Calculated properties

compound  space group  functional  hole effective mass (harmonic mean over directions) [m₀]
trigonal Sn4SiSe10  P-3m1, trigonal  r2SCAN+rVV10  0.738
CdZnNb2Se7  C2  PBE  0.434